A pair made of Mg replacing Hf and Ta replacing Hf in ordered Hf0.5Zr0.5O2 (Pc) (polar orthorhombic phase, Hf and Zr in alternate (001) planes, charge 0, spin 1/2, about C1 symmetry, nucleus: Zr with 7 O at 2.02 to 2.28 Å, 2.28 Å from the atom with the most spin) was studied in HSE06 hybrid DFT (remark: the isotropic part is numerically unsure by about 3 MHz; the isotropic part lacks core polarization), where its isotropic hyperfine parameter a for zirconium-91 equals 9.78 MHz.
Within TASK, H_i near a-SiO2 on β-Ga2O3(-201) (on the a-SiO2 side, 5.9 Å from interface 2, bonds: 1 O at charge +1, 1 Si at charge -1) (remark: one site in one model; a metastable level in HSE06; its depth differs with its charge; the same calculation in HSE06 missed its lab check) is found to have a thermodynamic transition level ε(+1/0) relative to the β-Ga2O3 VBM of 4.14 eV.
Within a mean-field microkinetic model on optB88-vdW//rev-vdW-DF2 (worse than guessing on published processes), thermal ALD of Pt on Pt(111) from Pt(CH3)2(CO)2, then H2 (doses: 10 Pa for 2 s then 100 Pa for 10 s, with 5 s purges) (remark: this model missed its lab check; the model has no sink for the precursor's carbon, so any that stays limits growth; saturation is unsure, as dense layers rebuild the surface) is found to have a lower limit of the ALD temperature window (scanned from 50 to 400 °C) of 225 °C.
Within r2SCAN+rVV10, a free-standing α-Al2O3(01-12) slab (corundum, R-3c) with 8 cation layers (both surfaces with 1 × (2 Cl in place of one O) per 24 Å² cell each, indexed to a 4.8 Å × 4.8 Å × 13.0 Å cell) (remark: not checked against measurements; the k-mesh can miss a band edge) is found to have an ionization energy averaged over both surfaces of 8.02 eV, an electron affinity E_vac − EC (avg. of both sides) of 2.80 eV and a calculated VBM–CBM gap (counting any surface states) of 5.22 eV.
β-Ga2O3:Ti (C2/m, [Ti] = 6.3×10²⁰ cm⁻³, on 1.67% of Ga sites) (r2SCAN cell dimensions of the dopant-free crystal, periodic neutral dopants on 6-coordinate sites with O ligands, spin-orbit effects excluded) was studied in TASK on r2SCAN geometries (remark: not checked against measurements), where its calculated mean in-gap impurity-band position ⟨EIB⟩ − E_VBM (majority spin) equals 3.95 eV, its calculated lower edge of the spin-up (majority) impurity band in the bandgap relative to EV equals 3.95 eV, its calculated energy from the top of the valence band to the top of the majority-spin impurity band within the bandgap equals 3.95 eV, its electron occupancy of the in-gap impurity band in the majority-spin channel equals 98 %, its weight of the majority-spin in-gap impurity states on the Ti site equals 89 % and its contribution of the atoms neighboring Ti to the majority-spin in-gap impurity band equals 5 %.
Within RPBE//r2SCAN+rVV10, the reaction O-BMe2* + O3 → O-BMe(OOOMe)* (oxidant's insertion; following O-H* + BMe3 → O-BMe2* + CH4; the grafted B is bonded to one O of the surface) on α-cristobalite SiO2(101) with 4.9 single silanols per nm² (1.63 nm² cell) (remark: not checked against measurements; other bonds change too) is found to have an E_rxn (product vs. separated reactants) of -2.34 eV.
A pair made of a Zn substitutional and a Zn substitutional in silicon (Si) (total magnetization (μB): 1 for q = -1, 0 for q = -2) was studied in r2SCAN + one-dimensional multiphonon theory with HSE06 coupling (remark: depends on the cell's size; from an extrapolated curve; other routes probably dominate; such values missed their lab check badly, and real capture can be far faster), where its electron capture cross section by direct multiphonon emission at 300 K for the defect in charge state -1 equals 3.6e-22 cm².
Within HSE06//r2SCAN+rVV10, the reaction HCl(g) → Cl(surface) + 1/2 H2(g) on Cl/GaN(10-10) with 6.1 Cl atoms nm⁻² adsorbed on the originally clean surface (cell area 0.99 nm²) (remark: not checked against measurements; a rebuilt layer, which a real surface needn't reach) is found to have a mean energy change of the reaction on going from zero to this coverage of -0.39 eV.